First-principles data

Compound  Space group  System  Functional  Remark  Result
Ba3Si4  P42/mnm  -  DFT (r2SCAN)  -  mean Ba on-site force constant 57 N/m; mean Si on-site force constant 113 N/m
silver cadmium indium sulfide AgCd2InS4  No. 121  p-type carriers  PBEsol on HSE06 bands with spin–orbit coupling  -  transport effective mass along the a axis at 300 K 1.2 m0; c-axis conductivity mass at 300 K 0.72 m0
beta-Gd2B4O9  -  -  DFT (r2SCAN)  without LO-TO splitting  ω_max(Γ) 1373 cm⁻¹
calcium dioxide  No. 33  -  DFT (r2SCAN)  The zero-point shift is larger than 1.5 eV, far beyond any that we have tested, so it's doubtful  temperature coefficient of the conduction band edge at 300 K (fixed lattice) -1.16 meV/K; zero-point renormalization of the conduction band minimum at fixed lattice parameters -1153 meV; CBM renormalization at 300 K without thermal expansion -1303 meV
CoGa2TiO6  R3  -  r2SCAN+U  -  root-mean-square displacement of Co along one axis at 0 K 0.040 angstrom; root-mean-square displacement of Ga along one axis at 0 K 0.037 angstrom; root-mean-square displacement of Ti along one axis at 0 K 0.038 angstrom; root-mean-square displacement of O along one axis at 0 K 0.052 angstrom
BaSrCu2S2F2  P4mm  -  DFT (r2SCAN)  -  max. polar LO freq. 387 cm⁻¹
ordered Mg0.75Hg0.25Se  No. 31  p-type carriers  HSE06 with spin–orbit coupling  -  S at carrier concentration 1e+18 cm⁻³ and T = 900 K 714 uV/K; S at carrier concentration 1e+19 cm⁻³ and T = 900 K 516 uV/K; S at carrier concentration 1e+20 cm⁻³ and T = 900 K 320 uV/K; S at carrier concentration 1e+21 cm⁻³ and T = 900 K 139 uV/K
MnP-type PdSi  Pnma  -  DFT (r2SCAN)  -  unscreened plasma energy ħω_pl 5.5 eV; root-mean-square Fermi velocity 0.82 ×10⁶ m/s; density of states at the Fermi level for both spins 0.25 per eV per atom; λe-ph 0.36; transport EPC parameter 0.41; λtr-weighted median phonon energy 15 meV
Hf1 O5 Si1 Sr1  No. 15  negative charge carriers (e⁻)  r2SCAN with spin–orbit coupling  -  maximum S²σ/τ at 300 K 3.4 ×10¹⁰ W/(m K² s); maximum S²σ/τ at 600 K 9.9 ×10¹⁰ W/(m K² s); maximum S²σ/τ at 900 K 18 ×10¹⁰ W/(m K² s)
MoSi2-type FeAl2  -  -  DFT (r2SCAN)  -  pressure dependence ∂νi/∂P of the highest-frequency vibration 4.8 cm-1/GPa; Gruneisen parameter of the highest phonon mode 1.27; lowest Grüneisen parameter among modes from 50 cm-1 upward 1.27; bulk modulus (K) 125 GPa
Cu1 S7 Si1 Y3  No. 173  evaluated at temperature T = 300 K  DFT (r2SCAN)  -  median phonon mean free path for heat conduction 34 nm; median velocity of the phonons responsible for heat conduction 2.7 km s⁻¹; median τph (heat carriers) 10 ps
barium lanthanum oxide Ba2La2O5  No. 62  -  DFT (r2SCAN)  -  root-mean-square displacement of Ba along one axis at 0 K 0.040 angstrom; root-mean-square displacement of La along one axis at 0 K 0.036 angstrom; root-mean-square displacement of O along one axis at 0 K 0.069 angstrom
terbium aluminium borate  No. 155  -  DFT (r2SCAN)  -  phonon free energy at 50 K 109 meV/atom; phonon free energy at 100 K 108 meV/atom; phonon free energy at 200 K 104 meV/atom; phonon free energy at 298 K 94 meV/atom; phonon free energy at 600 K 36 meV/atom; phonon free energy at 1000 K -89 meV/atom
layered perovskite NaLaTiO4  -  p-type carriers  r2SCAN with spin–orbit coupling  The holes are so heavy that they may hop rather than move in bands, which the calculation assumes  maximum S²σ/τ at 300 K 16 ×10¹⁰ W/(m K² s); maximum S²σ/τ at 600 K 28 ×10¹⁰ W/(m K² s); maximum S²σ/τ at 900 K 39 ×10¹⁰ W/(m K² s)
CaHPO4·2H2O  No. 9  -  r2SCAN+rVV10 and r2SCAN  -  elastic constant C46 -3.2 GPa
ordered InSb0.5As0.5  No. 122  -  r2SCAN+rVV10  -  mean In on-site force constant 119 N/m; mean Sb on-site force constant 136 N/m; mean As on-site force constant 144 N/m